DFT results

crystal	symmetry	system	functional	ΔE_sub [eV]
MnHg2S3	I-4m2	Bi substituting for Hg, 1 in 8	SevenNet-0 (machine-learned potential)	0.07
orthorhombic Cu2FeSnS4	Fmm2	Ge-for-Sn substitution (GeSn), site fraction 1/4	DFT-PBE	0.10